First-principles data

At the G0W0@ωB97X-D3(BJ)//ωB97X-D3(BJ) level, gaseous InHBr2 (name: dibromohydridoindium) shows a binding energy of occupied level 1, counted from the highest, with levels of like energy grouped of 10.7 eV.

At the G0W0@ωB97X-D3(BJ)//ωB97X-D3(BJ) level, gaseous FeI2 (name: iron diiodide) (remark: not checked against measurements) shows a binding energy of occupied level 1, counted from the highest, with levels of like energy grouped of 9.8 eV, a binding energy of occupied level 2, counted from the highest, with levels of like energy grouped of 10.1 eV, a binding energy of occupied level 3, counted from the highest, with levels of like energy grouped of 10.2 eV, a binding energy of occupied level 4, counted from the highest, with levels of like energy grouped of 10.3 eV, a binding energy of occupied level 5, counted from the highest, with levels of like energy grouped of 10.3 eV and a binding energy of occupied level 6, counted from the highest, with levels of like energy grouped of 10.8 eV.

According to G0W0@ωB97X-D3(BJ)//ωB97X-D3(BJ), gaseous TaF4Cl (name: chlorotetrafluorotantalum) (remark: not checked against measurements) has a binding energy of occupied level 1, counted from the highest, with levels of like energy grouped of 13.1 eV, a binding energy of occupied level 2, counted from the highest, with levels of like energy grouped of 13.4 eV, a binding energy of occupied level 3, counted from the highest, with levels of like energy grouped of 14.6 eV, a binding energy of occupied level 4, counted from the highest, with levels of like energy grouped of 15.0 eV, a binding energy of occupied level 5, counted from the highest, with levels of like energy grouped of 15.5 eV and a binding energy of occupied level 6, counted from the highest, with levels of like energy grouped of 15.6 eV.

According to G0W0@ωB97X-D3(BJ)//ωB97X-D3(BJ), gaseous LaCl3(OH2) (name: aquatrichlorolanthanum) (remark: not checked against measurements) has a binding energy of occupied level 1, counted from the highest, with levels of like energy grouped of 11.1 eV, a binding energy of occupied level 2, counted from the highest, with levels of like energy grouped of 11.5 eV, a binding energy of occupied level 3, counted from the highest, with levels of like energy grouped of 11.9 eV, a binding energy of occupied level 4, counted from the highest, with levels of like energy grouped of 12.1 eV, a binding energy of occupied level 5, counted from the highest, with levels of like energy grouped of 15.2 eV and a binding energy of occupied level 6, counted from the highest, with levels of like energy grouped of 17.5 eV.

At the G0W0@ωB97X-D3(BJ)//ωB97X-D3(BJ) level, gaseous Sn(OH)(acac) (name: (acetylacetonato)(hydroxo)tin) shows a binding energy of occupied level 1, counted from the highest, with levels of like energy grouped of 9.2 eV.

At the G0W0@ωB97X-D3(BJ)//ωB97X-D3(BJ) level, gaseous ZnEt(OSiH3) (name: ethyl(siloxo)zinc) shows a binding energy of occupied level 1, counted from the highest, with levels of like energy grouped of 10.4 eV.

According to G0W0@ωB97X-D3(BJ)//ωB97X-D3(BJ), gaseous NbCl5(AsH3) (name: (arsine)pentachloroniobium) (remark: not checked against measurements) has a binding energy of occupied level 1, counted from the highest, with levels of like energy grouped of 10.5 eV, a binding energy of occupied level 2, counted from the highest, with levels of like energy grouped of 10.7 eV, a binding energy of occupied level 3, counted from the highest, with levels of like energy grouped of 11.4 eV, a binding energy of occupied level 4, counted from the highest, with levels of like energy grouped of 12.7 eV, a binding energy of occupied level 5, counted from the highest, with levels of like energy grouped of 13.1 eV and a binding energy of occupied level 6, counted from the highest, with levels of like energy grouped of 13.6 eV.

At the G0W0@ωB97X-D3(BJ)//ωB97X-D3(BJ) level, gaseous Si3H8 (name: trisilane) shows a binding energy of occupied level 1, counted from the highest, with levels of like energy grouped of 10.2 eV, a binding energy of occupied level 2, counted from the highest, with levels of like energy grouped of 11.1 eV, a binding energy of occupied level 3, counted from the highest, with levels of like energy grouped of 12.2 eV, a binding energy of occupied level 4, counted from the highest, with levels of like energy grouped of 12.6 eV, a binding energy of occupied level 5, counted from the highest, with levels of like energy grouped of 12.9 eV and a binding energy of occupied level 6, counted from the highest, with levels of like energy grouped of 13.2 eV.